TiSn3S7Se [R3m], neutral Se interstitial, 24-atom cell, from the pure elements | PET-OMat-S+D3(BJ) (machine-learned potential) | E_form 0.96 eV
In8NiMg2 [P4/mmm, No. 123], neutral vacant magnesium site, 33-atom supercell, referenced to the pure elements | DFT (PBEsol) | E_form 0.38 eV
Ni3Pt4CoSi4 [Pm, No. 6], neutral vacant platinum site (12-fold site), 24-atom supercell, referenced to the pure elements | optB88-vdW (remark: doubtful: it includes the strain energy of another functional's geometry) | E_form 0.67 eV
NbCa6O8 [I4/mmm, No. 139], neutral vacant oxygen site (6-fold site), 30-atom supercell, referenced to the pure elements | MS1 (remark: doubtful: it includes the strain energy of another functional's geometry) | E_form 7.11 eV
ZnLaAsN [P63mc, No. 186], neutral vacant nitrogen site, 32-atom supercell, referenced to the pure elements | PET-MAD-S 1.6 (machine-learned potential) | E_form -0.31 eV
WSc6Sb2 [P31m, No. 157], neutral vacant antimony site, 27-atom supercell, referenced to the pure elements | AM05 (remark: doubtful: it includes the strain energy of another functional's geometry) | E_form 3.87 eV
ScLuB2O6 [R-3, No. 148], neutral vacant scandium site, 40-atom supercell, referenced to the pure elements | mBEEF (remark: doubtful: it includes the strain energy of another functional's geometry) | E_form 14.98 eV
GaAuSc [P63/mmc, No. 194], neutral gold on the gallium site, 36-atom supercell, referenced to the pure elements | r²SCAN+D3(BJ)-ATM (remark: doubtful) | E_form 0.21 eV
NiIrScY [F-43m, No. 216], neutral iridium on the nickel site, 32-atom supercell, referenced to the pure elements | DFT (PBEsol) | E_form -0.71 eV
Ga7As5Sb2 [P1, No. 1], neutral interstitial oxygen atom, 28-atom supercell, referenced to the pure elements | DFT (PBEsol) | E_form -1.13 eV
Zr3HfS4Se4 [P1, No. 1], neutral interstitial selenium, 24-atom supercell, referenced to the pure elements | DFT-LDA (remark: doubtful: it includes the strain energy of another functional's geometry) | E_form 0.91 eV
Al5Sb3Te3 [Pmm2, No. 25], neutral tellurium on the antimony site (site 2 of 2), 44-atom supercell, referenced to the pure elements | MACE-MPA-0+D3(BJ) (machine-learned potential) | E_form -0.23 eV
Si8CGe7 [Cm, No. 8], neutral interstitial hydrogen atom, 32-atom supercell, referenced to the pure elements | hybrid DFT (HSE06) (remark: doubtful: it includes the strain energy of another functional's geometry) | E_form 1.54 eV
TaTiCrC3 [Cm, No. 8], neutral vacant tantalum site (site 2 of 2), 24-atom supercell, referenced to the pure elements | MACE-MPA-0 (machine-learned potential) (remark: doubtful) | E_form 5.17 eV
Al2Ga5As3Sb4 [Imm2, No. 44], neutral gallium on the antimony site (next to 2 Al and 2 Ga), 28-atom supercell, referenced to the pure elements | DFT (r2SCAN) (remark: doubtful) | E_form 1.60 eV
Pb7S3Se4 [Cm, No. 8], neutral selenium on the sulfur site (site 2 of 3), 42-atom supercell, referenced to the pure elements | DFT-LDA (remark: doubtful: it includes the strain energy of another functional's geometry) | E_form 0.06 eV